Calculated properties

Within r2SCAN+rVV10, Bi$_{2}$Rb$_{3}$SbTe$_{6}$ (C2/m) is found to have a formation energy per atom of -0.7 eV per atom. Within r²SCAN, Ga$_{6}$IrRu$_{5}$ (Immm) is found to have a computed band gap E$_{g}$ of 0.0 eV. BaIrGeBi (P4/nmm) was studied in HSE06, where its computed band-gap energy (incl. SOC) equals 0.00 eV. SnZn$_{2}$La$_{2}$ (P4/mbm) was studied in r²SCAN, where its R at λ = 450 nm equals 54 %, its R at λ = 550 nm equals 62 %, its R at λ = 633 nm equals 62 % and its R at λ = 650 nm equals 61 %. Pu$_{2}$CaSrTe$_{4}$ (P2/m) was studied in r2SCAN+rVV10, where its average volume per atom equals 33 Å^3/atom. PaCe$_{5}$N$_{6}$ (C2/m) was studied in r²SCAN, where its magnitude of m$_{s}$(Ce) with SOC equals 0.62 Bohr magnetons. Within r²SCAN, Mg$_{7}$Sc$_{2}$ (P-31m) is found to have a d ln M/d ln V of 1.70 and an incompressibility K of 42.1 GPa. PtRh$_{5}$Fe$_{6}$ (P2/m) was studied in r²SCAN, where its magnitude of m$_{s}$(Fe) with SOC equals 3.38 Bohr magnetons, its magnitude of m$_{s}$(Rh) with SOC equals 1.06 Bohr magnetons, its magnitude of m$_{s}$(Pt) with SOC equals 0.49 Bohr magnetons and its net spin magnetic moment including spin–orbit interaction equals 25.37 μB per formula unit. Within r²SCAN, La2FeN3 (Immm) is found to have a B/G ratio of 1.85, a longitudinal acoustic velocity of 6.21 km s⁻¹, a transverse elastic wave velocity v$_{t}$ of 3.48 km s⁻¹, an average sound velocity of 3.87 km s⁻¹, a Debye temperature of 468 K and a glass limit of κ$_{lat}$ of 1.2 W m⁻¹ K⁻¹. Within r²SCAN, Zr3Pd4Bi2Sb2 (I-42m) is found to have a K$_{0}$ of 105 GPa. Within r²SCAN, HoMn2 (Fd-3m) is found to have an electric field gradient V$_{zz}$ at Mn of -2.03 ×10²¹ V/m², an asymmetry parameter of the electric field gradient at Mn of 0.96, a magnitude of the Mn quadrupole coupling constant of 16.2 MHz and a highest ν$_{NQR}$(Mn) of 4.31 MHz. hexagonal Ho6FeSb2 (P-62m) was studied in r2SCAN+rVV10, where its absorption cross section per unit volume of a small sphere in water from 400 to 700 nm equals 17 μm²/μm³ and its absorption cross section per unit volume of a small sphere in water from 700 to 1350 nm equals 6.9 μm²/μm³.